CuGaRhO₄ [P4₁22, tetragonal], at 600 K; r²SCAN; intragranular κ_lat along the a axis (grain size 100 nm): 2.1 W/(m K); lattice thermal conductivity along the b axis within a single 100 nm grain: 2.1 W/(m K); lattice thermal conductivity along the c axis within a single 100 nm grain: 1.9 W/(m K)
GeSeS [P2₁/c, monoclinic], at 300 K; r2SCAN+rVV10; intragranular κ_lat along the a axis (grain size 100 nm): 0.84 W/(m K); lattice thermal conductivity along the b axis within a single 100 nm grain: 1.8 W/(m K); lattice thermal conductivity along the c axis within a single 100 nm grain: 2.9 W/(m K)
NaGaGe2O6 [C2/c], at 600 K; r²SCAN; intragranular κ_lat along the a axis (grain size 100 nm): 1.6 W/(m K); lattice thermal conductivity along the b axis within a single 100 nm grain: 1.9 W/(m K); lattice thermal conductivity along the c axis within a single 100 nm grain: 2.4 W/(m K)
SrGaGeH [P3m1, trigonal], at 300 K; r²SCAN; intragranular κ_lat along the a axis (grain size 100 nm): 7.2 W/(m K); lattice thermal conductivity along the b axis within a single 100 nm grain: 7.2 W/(m K); lattice thermal conductivity along the c axis within a single 100 nm grain: 4.3 W/(m K)
Ca₃Ce₂ZrN₆ [C2/m, monoclinic], at 300 K; r²SCAN; intragranular κ_lat along the a axis (grain size 100 nm): 4.7 W/(m K); lattice thermal conductivity along the b axis within a single 100 nm grain: 4.5 W/(m K); lattice thermal conductivity along the c axis within a single 100 nm grain: 3.2 W/(m K)
Eu₃GaO₆ [Cmc2₁, orthorhombic], at 300 K; r²SCAN; intragranular κ_lat along the a axis (grain size 100 nm): 3.0 W/(m K); lattice thermal conductivity along the b axis within a single 100 nm grain: 2.7 W/(m K); lattice thermal conductivity along the c axis within a single 100 nm grain: 4.0 W/(m K)
Ba₄CoRe₂O₁₂ [R-3m, rhombohedral], at 300 K; r2SCAN+U; intragranular κ_lat along the a axis (grain size 100 nm): 2.8 W/(m K); lattice thermal conductivity along the b axis within a single 100 nm grain: 2.8 W/(m K); lattice thermal conductivity along the c axis within a single 100 nm grain: 1.9 W/(m K)
Ta₂PdSe₂S₄ [C2/m, monoclinic], at 300 K; r2SCAN+rVV10; intragranular κ_lat along the a axis (grain size 100 nm): 0.97 W/(m K); lattice thermal conductivity along the b axis within a single 100 nm grain: 17 W/(m K); lattice thermal conductivity along the c axis within a single 100 nm grain: 4.5 W/(m K)
Sr₅P₈ [C2/m, monoclinic], at 300 K; r2SCAN+rVV10; intragranular κ_lat along the a axis (grain size 100 nm): 1.9 W/(m K); lattice thermal conductivity along the b axis within a single 100 nm grain: 1.8 W/(m K); lattice thermal conductivity along the c axis within a single 100 nm grain: 2.2 W/(m K)
MgZnMnO4 [Imma], at 300 K; r2SCAN+U; intragranular κ_lat along the a axis (grain size 100 nm): 12 W/(m K); lattice thermal conductivity along the b axis within a single 100 nm grain: 9.3 W/(m K); lattice thermal conductivity along the c axis within a single 100 nm grain: 9.1 W/(m K)
BaIn₂Te₄ [Cccm, orthorhombic], at 600 K; r2SCAN+rVV10; intragranular κ_lat along the a axis (grain size 100 nm): 0.79 W/(m K); lattice thermal conductivity along the b axis within a single 100 nm grain: 0.52 W/(m K); lattice thermal conductivity along the c axis within a single 100 nm grain: 0.48 W/(m K)
V2O3 [P-1], at 600 K; r2SCAN+U; intragranular κ_lat along the a axis (grain size 100 nm): 6.9 W/(m K); lattice thermal conductivity along the b axis within a single 100 nm grain: 4.9 W/(m K); lattice thermal conductivity along the c axis within a single 100 nm grain: 4.6 W/(m K)